Relaxed structures from a DFT study of Ni substituting for Cu at the (211) twin boundary in θ-CuAl2

They can include metastable forms and reference structures, such as a clean host or a free molecule. Learned potentials proposed many of the starting structures, and made any amorphous part.

A bicrystal and its third vector (Al96Cu47Ni), relaxed in r2SCAN:
144
Lattice="6.8402 -4.8015 0 1.689 9.603 -0.0024 -0.0044 -0.0063 28.1112" pbc="T T T"
Cu 1.477 2.081 0.713
Cu 2.322 6.883 0.713
Al 4.472 -0.747 1.021
Al 5.317 4.055 1.019
Al 5.988 -3.613 1.322
Al 6.833 1.188 1.319
Al 1.55 -0.365 1.497
Al 2.395 4.436 1.495
Al 3.813 1.882 1.705
Al 4.658 6.684 1.705
Cu 6.801 -1.248 1.824
Cu 7.646 3.553 1.822
Cu 5.334 0.296 3.061
Cu 6.179 5.098 3.061
Al 1.467 2.055 3.263
Al 2.312 6.856 3.264
Al 5.32 -2.186 3.714
Al 3.009 -0.573 3.688
Al 6.164 2.616 3.711
Al 3.854 4.229 3.685
Al 7.641 -0.091 4.02
Al 8.486 4.711 4.017
Cu 3.811 1.757 4.246
Cu 4.656 6.559 4.246
Cu 2.292 3.208 5.413
Cu 3.137 8.01 5.413
Al 5.3 0.217 5.616
Al 6.145 5.019 5.616
Al 6.794 -2.44 5.949
Al 7.639 2.362 5.945
Al 2.308 0.744 6.062
Al 3.153 5.545 6.061
Al 3.799 -1.898 6.367
Al 4.644 2.903 6.364
Cu 7.64 -0.115 6.577
Cu 8.484 4.688 6.575
Cu 5.287 -3.447 7.745
Cu 6.132 1.353 7.741
Al 2.282 3.133 7.969
Al 3.126 7.935 7.97
Al 3.781 0.491 8.309
Al 4.626 5.293 8.307
Al 6.117 -1.121 8.363
Al 6.963 3.681 8.359
Al 0.791 1.002 8.716
Al 1.637 5.802 8.714
Cu 3.775 -1.976 8.916
Cu 4.621 2.824 8.911
Cu 2.283 -0.537 10.128
Cu 3.13 4.261 10.122
Al 5.273 -3.499 10.28
Al 6.118 1.296 10.275
Al 0.787 3.391 10.572
Al 1.634 8.192 10.564
Al 3.166 1.788 10.777
Al 4.007 6.59 10.771
Al 5.46 3.99 11.043
Al 4.612 -0.811 11.05
Cu 0.777 0.914 11.27
Cu 1.623 5.708 11.267
Cu 6.088 -2.344 12.338
Cu 6.941 2.456 12.323
Al 2.254 -0.664 12.712
Al 3.106 4.127 12.706
Al 6.996 -0.087 13.019
Al 7.823 4.712 12.992
Al 4.71 1.721 13.063
Al 5.533 6.519 13.067
Al 1.505 1.982 13.35
Al 2.361 6.777 13.338
Cu 4.599 -0.713 13.613
Cu 5.443 4.093 13.607
Cu 6.233 -2.074 14.785
Cu 7.036 2.703 14.774
Al 3.22 0.736 15.087
Al 4.063 5.535 15.123
Al 1.738 3.608 15.406
Al 2.533 8.409 15.381
Al 6.128 0.364 15.564
Al 6.986 5.165 15.554
Al 3.886 -1.885 15.768
Al 4.692 2.94 15.786
Cu 0.886 1.233 15.885
Cu 1.726 6.043 15.855
Cu 2.347 -0.315 17.125
Ni 3.206 4.483 17.099
Al 6.219 -2.063 17.332
Al 7.065 2.723 17.314
Al 5.483 5.335 17.724
Al 3.213 6.915 17.746
Al 4.673 0.547 17.752
Al 2.388 2.215 17.757
Al 0.95 4.87 18.045
Al 0.046 0.075 18.07
Cu 3.871 -1.778 18.303
Cu 4.736 3.012 18.308
Cu 5.383 -3.236 19.457
Cu 6.256 1.562 19.454
Al 3.234 4.562 19.612
Al 2.388 -0.232 19.668
Al 0.891 2.419 19.988
Al 1.749 7.222 19.991
Al 5.385 -0.77 20.115
Al 6.234 4.03 20.111
Al 3.9 1.877 20.417
Al 4.724 6.677 20.413
Cu 0.049 0.097 20.619
Cu 0.898 4.894 20.619
Cu 2.409 3.435 21.777
Cu 3.244 8.235 21.792
Al 5.404 -3.15 22.012
Al 6.257 1.648 22.013
Al 4.753 4.297 22.348
Al 3.906 -0.504 22.354
Al 1.569 1.11 22.404
Al 2.415 5.905 22.404
Al 6.9 -1.018 22.759
Al 7.742 3.787 22.76
Cu 3.915 1.963 22.956
Cu 4.757 6.764 22.957
Cu 5.406 0.526 24.166
Cu 6.251 5.328 24.167
Al 2.417 3.489 24.317
Al 3.263 8.292 24.324
Al 6.904 -3.401 24.613
Al 7.746 1.402 24.613
Al 4.532 -1.802 24.814
Al 5.376 3.001 24.813
Al 3.078 0.798 25.092
Al 3.923 5.599 25.093
Cu 6.913 -0.92 25.313
Cu 7.757 3.883 25.313
Cu 1.597 2.336 26.375
Cu 2.441 7.135 26.375
Al 5.437 0.662 26.752
Al 6.281 5.464 26.753
Al 0.717 0.077 27.034
Al 1.561 4.878 27.035
Al 2.989 -1.727 27.09
Al 3.834 3.075 27.087
Al 6.186 -1.986 27.392
Al 7.03 2.815 27.39
Cu 3.095 0.701 27.656
Cu 3.939 5.503 27.657

A bicrystal and its third vector (Al48Cu23Ni), relaxed in r2SCAN:
72
Lattice="7.6847 0 -0.0017 0.8445 4.8015 -0.002 -0.0061 -0.0105 28.1308" pbc="T T T"
Cu 1.478 2.088 0.706
Al 5.32 4.061 1.014
Al 6.839 1.194 1.322
Al 2.396 4.442 1.488
Al 3.812 1.887 1.702
Cu 7.647 3.558 1.822
Cu 5.333 0.301 3.059
Al 1.465 2.058 3.261
Al 6.165 2.622 3.714
Al 3.852 4.232 3.685
Al 8.483 4.718 4.019
Cu 3.81 1.761 4.247
Cu 2.29 3.211 5.415
Al 5.299 0.22 5.617
Al 7.635 2.361 5.948
Al 2.311 0.745 6.071
Al 4.643 2.907 6.37
Cu 8.483 4.688 6.582
Cu 6.128 1.355 7.746
Al 2.281 3.133 7.976
Al 3.779 0.491 8.319
Al 6.96 3.683 8.371
Al 0.788 1 8.724
Cu 4.618 2.825 8.922
Cu 3.123 4.262 10.136
Al 6.112 1.297 10.285
Al 0.782 3.387 10.58
Al 3.162 1.787 10.791
Al 5.454 3.99 11.057
Cu 0.771 0.909 11.283
Cu 6.927 2.454 12.342
Al 3.096 4.133 12.717
Al 7.827 4.712 13.026
Al 4.688 1.717 13.101
Al 1.501 1.982 13.362
Cu 5.434 4.087 13.624
Cu 7.041 2.708 14.793
Al 3.199 0.718 15.139
Al 1.706 3.6 15.425
Al 6.117 0.359 15.575
Al 4.685 2.934 15.799
Cu 0.862 1.226 15.875
Ni 3.183 4.464 17.112
Al 7.049 2.719 17.335
Al 4.612 0.511 17.745
Al 2.368 2.144 17.749
Al 0.092 0.051 18.057
Cu 4.713 2.993 18.318
Cu 6.225 1.536 19.453
Al 3.216 4.548 19.617
Al 0.886 2.406 19.991
Al 6.218 4.009 20.124
Al 3.872 1.856 20.424
Cu 0.038 0.083 20.626
Cu 2.393 3.425 21.786
Al 6.239 1.638 22.014
Al 1.556 1.096 22.413
Al 4.737 4.289 22.356
Al 7.732 3.778 22.764
Cu 3.902 1.955 22.964
Cu 5.397 0.52 24.176
Al 2.41 3.487 24.327
Al 7.74 1.4 24.62
Al 5.368 2.993 24.821
Al 3.07 0.791 25.104
Cu 7.75 3.879 25.322
Cu 1.593 2.333 26.385
Al 5.434 0.661 26.762
Al 0.716 0.074 27.043
Al 3.829 3.073 27.1
Al 7.032 2.811 27.405
Cu 3.094 0.699 27.671
